DFT results

[PBEsol] Si(100)-(2×1), with one OH and one H on each dimer, and every OH on the same side of the row, band of the O-H stretch of OH bonded to Si (one mode per cell) at the reacting site after the step O-H* + MoO2Cl2 → O-MoO2Cl* + HCl, 1.2 nm² cell (remark: not checked against measurements; the product may have lower forms): infrared band strength per cell for out-of-plane polarisation = 27 km/mol
[r2SCAN+rVV10] NH2/NH-terminated β-Si3N4(0001) (6.0 NH2 nm⁻², 6.0 NH nm⁻²), band of the rock of NH2 bonded to Si (mixed with the bend of NH bonded to two Si; 7 modes per cell) at the reacting site before the step N-MoF5* + NH3 → N-MoF4(NH2)* + HF (earlier: MoF6 binds at N-H and loses F as HF; one surface proton had also moved), 1.5 nm² cell (remark: not checked against measurements; less sure, as it couples to atoms that were held): infrared band strength per cell for out-of-plane polarisation = 23 km/mol
[r2SCAN+rVV10] amorphous SiO2 with 2.1 OSiMe3 and 2.1 OH per nm², band of the O-H stretch of hydrogen-bonded OH bonded to Si (one mode per cell), 1.5 nm² cell (remark: not checked against measurements; one small patch, and a learned potential made the glass): infrared band strength per cell for out-of-plane polarisation = 30 km/mol